Computed values

Within DFT-PBE, Y2NiTiO6 [P4/mmm] (remark: not the ground state) is found to have a D(E) averaged from about 0.2 eV below to about 0.2 eV above E<sub>F</sub> of 0.192 states/eV per atom and a DOS spin polarization near E<sub>F</sub> of 5.03 %.
Within HSE06@PBE, SnSi<sub>3</sub>Ge<sub>4</sub> [P-43m, cubic] is found to have a calculated direct gap E<sub>g</sub>,dir of 0.743 eV.
NbMoCN [P3m1, trigonal] (+3% axial strain in the [1-100] direction) was studied in DFT-PBEsol, where its avg. transverse strain ε<sub>T</sub> equals -0.784 %.
Cu2SnPd [P-6m2] was studied in DFT-PBE, where its cell volume per atom equals 17.4 Å³/atom.
Within PET-OMat-S (machine-learned potential), TiSiO<sub>4</sub> (titanium orthosilicate) [C2, monoclinic] (ε<sub>biax</sub> = +0.5% in the (001) plane) is found to have an E(ε) − E(0) of 0.508 meV per atom and an avg. in-plane stress (+ = tension) of 0.784 GPa.
LaY<sub>2</sub>LuO<sub>6</sub> [P3m1, trigonal] (+4.5% axial strain in the [0001] direction) was studied in DFT-PBE, where its avg. transverse strain ε<sub>T</sub> equals -1.063 %.
Mn<sub>3</sub>RhN [Pm-3m, cubic] was studied in PET-OMat-S (machine-learned potential) (remark: without LO-TO splitting), where its highest Γ-point phonon frequency equals 541 cm-1.
Within DFT-r2SCAN, Ti<sub>3</sub>Nb<sub>2</sub>N<sub>5</sub> [Immm, orthorhombic] is found to have a D(E) averaged from about 0.2 eV below to about 0.2 eV above E<sub>F</sub> of 0.447 states/eV per atom.
Within optB88-vdW, Rb3Cl2Br [P-3m1] (on the lattice of Cs3Cl2Br) is found to have a calculated direct gap E<sub>g</sub>,dir of 4.108 eV.
Within DFT-r2SCAN, Pb<sub>3</sub>NbPO<sub>8</sub> [R3m, rhombohedral] is found to have a calculated bandgap energy of 3.26 eV.
HfSSe [P-3m1, trigonal] was studied in PBE+D3(BJ) (remark: doubtful: differences from other cells or methods may come from unequal k-meshes, smearings or other settings), where its compression modulus equals 37 GPa.
A sheet of HfMoS4 (+0.75% biaxial strain in its plane) was studied in PBE+SOC, where its WF equals 6.21 eV.